Simulation summary

The neutral point defect Cu(Sn) in tetragonal Pd2CuSn (P4/mmm, tetragonal) (supercell of 32 atoms) was studied in r²SCAN, where its average outward movement of the atoms coordinating the defect site equals -0.059 Å and its max. displacement of host atoms equals 0.105 Å.